Simulation summary

We ran HSE06 on a (10-10) film of Cu5Al (about 8 Å thick ({11-20} on the underlying hexagonal axes), with Ru for the outermost Cu) and found that its calculated band gap is 0.00 eV.
We ran PBEsol on the (110) surface plane of GaInAsSb in P4mm, No. 99 (8.1 Å film) and found that its calculated band gap is 0.00 eV.
We ran r2SCAN on the V-Cr-Fe compound V6CrFe in P4/mmm, No. 123 and found that its calculated band gap is 0.00 eV.
When the (001) surface plane of NaGaAs (sodium gallium arsenide) in C2/m, No. 12 (14.2 Å film) is calculated with HISS, the calculated band gap is 1.11 eV.
When Sc2Te3 (scandium telluride) in Immm, No. 71 is calculated with HISS, the calculated band gap is 0.98 eV.
We ran HSE06+D3(BJ) on a sheet of SbSe in C2/m (2 layers) (remark: doubtful) and found that its calculated band gap is 0.28 eV.
When the (11-20) surface plane of LaFeO3 (lanthanum iron oxide) in R-3c, No. 167 (5.4 Å film) is calculated with HSE06 (remark: doubtful), the calculated band gap is 1.50 eV.
When the (001) surface plane of Ag-In-Bi compound AgInBi in Immm, No. 71 (17.6 Å film) is calculated with r2SCAN, the calculated band gap is 0.00 eV.